WMoSe4 (P-6m2), -1.6% biaxial strain in the (0001) plane
functional: PBE+D3(BJ)
remark: without LO-TO splitting
top optical phonon: 352 cm⁻¹

monoclinic W2MoSi6 (C2/m), -0.5% biaxial strain in the (010) plane
functional: MACE-MPA-0 (machine-learned potential)
remark: without LO-TO splitting
top optical phonon: 405 cm⁻¹

orthorhombic ordered GaAs0.25P0.75 (Amm2)
functional: SevenNet-l3i5 (machine-learned potential)
remark: without LO-TO splitting
top optical phonon: 340 cm⁻¹

tetragonal InGa2N3 (I-4m2), +2% uniaxial strain along [001], other dimensions held
functional: DFT-PBEsol
remark: without LO-TO splitting
top optical phonon: 631 cm⁻¹

Pb4SSe3 (Pmm2)
functional: DFT (LDA)
remark: doubtful; without LO-TO splitting
top optical phonon: 174 cm⁻¹

PbSrZr2O6 (P4mm)
functional: DFT-PBE
remark: doubtful; without LO-TO splitting
top optical phonon: 721 cm⁻¹

orthorhombic Fe3Ni2 (Fmmm)
functional: MACE-MPA-0 (machine-learned potential)
remark: without LO-TO splitting
top optical phonon: 274 cm⁻¹

orthorhombic AgAuS (Cmcm)
functional: DFT-PBEsol
remark: without LO-TO splitting
top optical phonon: 289 cm⁻¹